bixbyite In2O3 (space group Ia-3), Al on In's site next to Si on In's site, in its lowest form at each charge / DD-r2SCAN (remark: not checked against measurements) / relaxation volume (charge +1, Fermi level at the valence band top) -17.7 Å³ / relaxation volume (charge +1, Fermi level at the conduction band bottom) -12.0 Å³ / slope of the formation energy with tensile biaxial strain in the (001) plane (charge +1, Fermi level at the valence band top, minimum over orientations) 133 meV/% / slope of the formation energy with tensile biaxial strain in the (001) plane (charge +1, Fermi level at the valence band top, maximum over orientations) 297 meV/% / slope of the formation energy with tensile strain under uniaxial stress along [110] (charge +1, Fermi level at the valence band top, minimum over orientations) -17 meV/% / slope of the formation energy with tensile strain under uniaxial stress along [110] (charge +1, Fermi level at the valence band top, maximum over orientations) 144 meV/%